First-principles data

With HSE06, we obtain for the Ti–Mg complex (Ti_Al–Mg_Al) in wurtzite AlN (P6_3mc, no. 186) (charge -1, spin 1/2, about Cs symmetry, nucleus: N with 2 Al at 1.84 Å, 1 Ti at 1.90 Å and 1 Mg at 2.07 Å, 1.9 Å from the atom with the most spin) a ¹⁴N HFC principal value Aii (lowest in magnitude) of -3.11 MHz, an intermediate-magnitude principal value of the ¹⁴N hyperfine tensor of -3.15 MHz, a largest-magnitude principal component of the nitrogen-14 hyperfine interaction of -4.55 MHz and a part of the ¹⁴N hyperfine constant a_iso due to core-electron spin polarization of 1.14 MHz.
With HSE06, we obtain for the Cd–Ca complex (Cd_Ga–Ca_Ga) in wurtzite GaN (P6_3mc, no. 186) (charge +1, spin 3/2, about C1 symmetry, nucleus: N with 3 Ga at 1.96 to 1.98 Å and 1 Ca at 2.26 Å, with the most spin) (remark: a state with opposed spins is lower; the ground state is unsure) a ¹⁴N HFC principal value Aii (lowest in magnitude) of -2.54 MHz, an intermediate-magnitude principal value of the ¹⁴N hyperfine tensor of -2.60 MHz, a largest-magnitude principal component of the nitrogen-14 hyperfine interaction of 32.9 MHz and a part of the ¹⁴N hyperfine constant a_iso due to core-electron spin polarization of -12.0 MHz.